| Compound | Space group | Functional | Result |
|---|---|---|---|
| intermetallic MnRuNiAl | F4̄3m, cubic | mBEEF | mean density of states in a window of roughly ±0.2 eV centred on EF 0.474 states/eV per atom; average vF 1.912 10⁵ m/s; spin polarization P close to the Fermi level 74.32 %; maximum atom-resolved spin moment 3.493 μ_B |
| indium gallium aluminum phosphide (InGa₂Al₂P₅) | I4̄m2, tetragonal | PET-OMAD-S (machine-learned potential) | K0 77 GPa |